First-principles data

We ran the Bethe-Salpeter equation (on r²SCAN's bands) on double perovskite Cl6Cs2NaSb and found that its binding energy of the lowest singlet exciton by the Bethe-Salpeter equation is 0.904 eV, its height of the first bright exciton above the lowest singlet is 0.000 meV, its total oscillator strength of the first bright exciton is 2.74 per nm³, its best-polarised oscillator strength of the first bright exciton is 2.7 per nm³ and its height of the lowest singlet exciton above the lowest triplet is 1032.3 meV.

We ran the Bethe-Salpeter equation (on r²SCAN's bands) on tetragonal F2Sn and found that its binding energy of the lowest singlet exciton by the Bethe-Salpeter equation is 0.799 eV, its height of the first bright exciton above the lowest singlet is 38 meV, its separation of the lowest singlet from the first that isn't dark is 38 meV and its height of the lowest singlet exciton above the lowest triplet is 995.8 meV.

We ran the Bethe-Salpeter equation (on r²SCAN's bands) on Kurrol's salt KO3P (gap: G0W0) and found that its binding energy of the lowest singlet exciton by the Bethe-Salpeter equation is 1.462 eV, its height of the first bright exciton above the lowest singlet is 0.000 meV, its separation of the lowest singlet from the first that isn't dark is 0.000 meV, its total oscillator strength of the first bright exciton is 0.12 per nm³, its best-polarised oscillator strength of the first bright exciton is 0.4 per nm³ and its height of the lowest singlet exciton above the lowest triplet is 240.2 meV.

When CuGe2O7P (space group R3, #146) is calculated with the Bethe-Salpeter equation (on r²SCAN's bands), the binding energy of the lowest singlet exciton by the Bethe-Salpeter equation is 0.675 eV, the height of the first bright exciton above the lowest singlet is 0.000 meV and the total oscillator strength of the first bright exciton is 0.16 per nm³.

When GaNaOSe (space group P63/m, #176) is calculated with the Bethe-Salpeter equation (on r²SCAN's bands), the binding energy of the lowest singlet exciton by the Bethe-Salpeter equation is 0.594 eV, the height of the first bright exciton above the lowest singlet is 0.000 meV, the separation of the lowest singlet from the first that isn't dark is 0.000 meV, the total oscillator strength of the first bright exciton is 2.94 per nm³, the best-polarised oscillator strength of the first bright exciton is 8.8 per nm³ and the height of the lowest singlet exciton above the lowest triplet is 112.0 meV.

When K2O9Si4 wadeite (gap: G0W0) is calculated with the Bethe-Salpeter equation (on r²SCAN's bands), the binding energy of the lowest singlet exciton by the Bethe-Salpeter equation is 0.899 eV, the separation of the lowest singlet from the first that isn't dark is 270 meV and the height of the lowest singlet exciton above the lowest triplet is 103.8 meV.

We ran the Bethe-Salpeter equation (on r²SCAN's bands) on CaNNbO2 (space group Cc, #9) and found that its binding energy of the lowest singlet exciton by the Bethe-Salpeter equation is 0.366 eV, its height of the first bright exciton above the lowest singlet is 0.000 meV, its total oscillator strength of the first bright exciton is 0.55 per nm³ and its height of the lowest singlet exciton above the lowest triplet is 130.7 meV.

We ran the Bethe-Salpeter equation (on r²SCAN's bands) on demicheleite-(Cl) (BiClS) and found that its binding energy of the lowest singlet exciton by the Bethe-Salpeter equation is 0.178 eV and its height of the lowest singlet exciton above the lowest triplet is 28.1 meV.

When cristobalite-like BO4P (gap: G0W0) is calculated with the Bethe-Salpeter equation (on r²SCAN's bands), the binding energy of the lowest singlet exciton by the Bethe-Salpeter equation is 1.356 eV, the height of the first bright exciton above the lowest singlet is 627 meV, the total oscillator strength of the first bright exciton is 0.13 per nm³, the best-polarised oscillator strength of the first bright exciton is 0.4 per nm³ and the height of the lowest singlet exciton above the lowest triplet is 421.2 meV.

When HO2Rb (space group Cmc21, #36) is calculated with the Bethe-Salpeter equation (on r²SCAN's bands), the binding energy of the lowest singlet exciton by the Bethe-Salpeter equation is 3.084 eV, the height of the first bright exciton above the lowest singlet is 1152 meV, the total oscillator strength of the first bright exciton is 0.18 per nm³, the best-polarised oscillator strength of the first bright exciton is 0.5 per nm³ and the splitting between the lowest singlet and triplet excitons is 1173.7 meV.

When F6GaIn2Na (space group Fm-3m, #225) is calculated with the Bethe-Salpeter equation (on r²SCAN's bands), the binding energy of the lowest singlet exciton by the Bethe-Salpeter equation is 0.498 eV, the height of the first bright exciton above the lowest singlet is 128 meV, the separation of the lowest singlet from the first that isn't dark is 128 meV, the total oscillator strength of the first bright exciton is 9.71 per nm³ and the best-polarised oscillator strength of the first bright exciton is 9.7 per nm³.

We ran the Bethe-Salpeter equation (on r²SCAN's bands) on Cl6Cu2Zr (space group P-3, #147) and found that its binding energy of the lowest singlet exciton by the Bethe-Salpeter equation is 0.842 eV, its height of the first bright exciton above the lowest singlet is 0.000 meV, its total oscillator strength of the first bright exciton is 0.89 per nm³ and its height of the lowest singlet exciton above the lowest triplet is 39.9 meV.